Simulation summary

At the r2SCAN with HSE06's shift level, amorphous Si oxynitride with 62% N (remark: a learned potential made the glass) shows a theoretical Tauc optical gap of 5.15 eV and a n at 633 nm of 1.862.
According to r2SCAN with HSE06's shift, calcium aluminum silicon oxide glass (Ca0.4Al0.33Si0.27O1.435) (remark: a learned potential made the glass) has a theoretical Tauc optical gap of 5.89 eV and a n at 633 nm of 1.663.
According to r2SCAN with HSE06's shift, amorphous Si59B21P13Ge7 oxide (remark: a learned potential made the glass) has a theoretical Tauc optical gap of 6.71 eV and a n at 633 nm of 1.492.
According to r2SCAN with HSE06's shift, amorphous Si0.78Sr0.22O0.56N0.81 (remark: a learned potential made the glass) has a theoretical Tauc optical gap of 4.57 eV and a n at 633 nm of 1.816.